DFT results

When an O atom (bonded to 4 Zn at 1.94 to 2.05 Å) in amorphous Ga-Zn mixed oxide with a molar Ga-to-Zn ratio of 1:2 (defect-free, melt-quenched sample 7) is calculated with r²SCAN with semicore states (remark: such values missed their lab check; a learned potential made the glass; the sign means little, as η is near 1), the quadrupole coupling C_Q of ¹⁷O is -2.97 MHz.

When an O atom (bonded to 1 In and 3 Zn; 2.81 Å from the defect) at interstitial H (charge -1; as a hydroxyl; nearest metals Zn at 2.5 Å, Zn at 2.7 Å, In at 2.8 Å, In at 2.8 Å and In at 2.9 Å) in amorphous In-Zn mixed oxide with a molar In-to-Zn ratio of 5:1 is calculated with HSE06 on r²SCAN geometries (remark: such values missed their lab check; a learned potential made the glass; it may ionize in a larger cell; metals trap two of the electrons, and in HSE06 such forms are almost never as stable as charge +1; the sign means little, as η is near 1), the quadrupole coupling C_Q of ¹⁷O is 2.01 MHz.

We ran HSE06 on r²SCAN geometries on an O atom (bonded to 1 In and 2 Zn; 3.78 Å from the defect) at an O vacancy holding one H (charge -1; as H on metal; the missing O was bonded to 2 Ga and 1 Zn; nearest metals Ga at 1.5 Å, Ga at 1.5 Å, Zn at 2.0 Å, Zn at 3.8 Å and In at 3.8 Å) in InGaZnO4 in the amorphous state (remark: such values missed their lab check; a learned potential made the glass; metals trap two of the electrons, and in HSE06 such forms are almost never as stable as charge +1) and found that its quadrupole coupling C_Q of ¹⁷O is 5.25 MHz.

When an O atom (bonded to 1 In and 3 Zn; 3.55 Å from the defect) at an O vacancy (charge 0; the missing O was bonded to 3 In and 1 Zn; nearest metals Zn at 1.6 Å, In at 2.1 Å, In at 2.3 Å, In at 2.8 Å and In at 2.9 Å) in amorphous 5:1:6 indium-gallium-zinc oxide is calculated with r²SCAN (remark: such values missed their lab check; a learned potential made the glass), the quadrupole coupling C_Q of ¹⁷O is -1.73 MHz and the field-gradient asymmetry η is 0.74.

We ran r²SCAN on an O atom (bonded to 3 Ga and 1 Zn; to 3 Ga without the defect; 3.06 Å from the defect) at an O vacancy holding two H (charge 0; as two H on metals; the missing O was bonded to 2 Ga and 1 Zn; nearest metals Ga at 1.8 Å, Ga at 1.9 Å, Zn at 2.4 Å, Zn at 2.6 Å and Ga at 3.4 Å) in amorphous Ga-Zn mixed oxide with a molar Ga-to-Zn ratio of 1:1 (remark: such values missed their lab check; a learned potential made the glass; includes a lasting rearrangement of the glass; the sign means little, as η is near 1) and found that its quadrupole coupling C_Q of ¹⁷O is 2.23 MHz and its field-gradient asymmetry η is 0.91.

We ran LAK on r²SCAN geometries on an O atom (bonded to 2 In and 2 Zn; 3.14 Å from the defect) at an O vacancy holding one H (charge +1; as H on metal; the missing O was bonded to 2 In and 2 Zn; nearest metals Zn at 1.9 Å, Zn at 2.2 Å, In at 2.4 Å, In at 2.4 Å and Zn at 3.1 Å) in amorphous In-Zn mixed oxide with a molar In-to-Zn ratio of 1:3 (remark: such values missed their lab check; a learned potential made the glass) and found that its quadrupole coupling C_Q of ¹⁷O is 3.58 MHz.

When an O atom (bonded to 3 In and 1 Zn; 3.15 Å from the defect) at an O vacancy holding two H (charge +2; as one H on metal and a hydroxyl; the missing O was bonded to 3 In and 1 Zn; nearest metals In at 2.0 Å, Zn at 2.3 Å, In at 2.4 Å, In at 2.8 Å and Zn at 2.8 Å) in amorphous In-Ga-Zn oxide (In:Ga:Zn = 2:1:3) is calculated with HSE06 on r²SCAN geometries (remark: such values missed their lab check; a learned potential made the glass), the quadrupole coupling C_Q of ¹⁷O is 2.66 MHz.

We ran HSE06 on r²SCAN geometries on an O atom (bonded to 2 In and 1 Ga; to 1 In and 2 Ga without the defect; 3.01 Å from the defect) at an O vacancy (charge 0; the missing O was bonded to 3 Ga; nearest metals Ga at 1.4 Å, Ga at 1.6 Å, Ga at 2.3 Å, In at 3.2 Å and In at 3.7 Å) in amorphous In-Ga mixed oxide with a molar In-to-Ga ratio of 1:2 (remark: such values missed their lab check; a learned potential made the glass; includes a lasting rearrangement of the glass) and found that its quadrupole coupling C_Q of ¹⁷O is 2.94 MHz.

We ran LAK on r²SCAN geometries on an O atom (bonded to 1 Ga and 3 Zn; 2.75 Å from the defect) at an O vacancy holding one H (charge -1; as H on metal; the missing O was bonded to 1 Ga and 3 Zn; nearest metals Ga at 1.7 Å, Zn at 1.8 Å, Zn at 2.3 Å, Zn at 2.6 Å and Zn at 3.1 Å) in amorphous Ga-Zn mixed oxide with a molar Ga-to-Zn ratio of 1:5 (remark: such values missed their lab check; a learned potential made the glass; it may ionize in a larger cell; metals trap two of the electrons, and in HSE06 such forms are almost never as stable as charge +1) and found that its quadrupole coupling C_Q of ¹⁷O is 2.95 MHz.

We ran r²SCAN on an O atom (bonded to 1 In, 1 Ga and 1 Zn; to 2 In, 1 Ga and 1 Zn without the defect; 3.28 Å from the defect) at an O vacancy (charge 0; the missing O was bonded to 2 In and 2 Ga; nearest metals Ga at 1.7 Å, In at 1.9 Å, Ga at 2.6 Å, In at 2.7 Å and Ga at 3.6 Å) in amorphous 2:3:1 indium-gallium-zinc oxide (remark: such values missed their lab check; a learned potential made the glass) and found that its quadrupole coupling C_Q of ¹⁷O is 3.61 MHz and its field-gradient asymmetry η is 0.63.

When an O atom (bonded to 3 In at 2.07 to 2.29 Å) in amorphous In-Ga oxide (In:Ga = 1:1) (defect-free, quenched sample 5) is calculated with r²SCAN with semicore states (remark: such values missed their lab check; a learned potential made the glass), the quadrupole coupling C_Q of ¹⁷O is 3.80 MHz.

When an O atom (bonded to 2 In, 1 Ga and 1 Zn; 2.73 Å from the defect) at an O vacancy (charge +2; the missing O was bonded to 3 In; nearest metals In at 2.4 Å, In at 2.5 Å, In at 3.0 Å, Zn at 3.1 Å and In at 3.2 Å) in amorphous 3:1:1 indium-gallium-zinc oxide is calculated with r²SCAN (remark: such values missed their lab check; a learned potential made the glass), the quadrupole coupling C_Q of ¹⁷O is 2.64 MHz and the field-gradient asymmetry η is 0.65.